Simulation summary

At the HSE06 level, GaYLi2Te4 (I-4, #82) (remark: doubtful) shows a direction-averaged hole mass mh (harmonic mean) of 3.125 m₀.
At the PET-OMAD-S (machine-learned potential) level, SnCs2Cl4Br2 (C2/m, #12) shows an average volume per atom of 32.8 Å³/atom.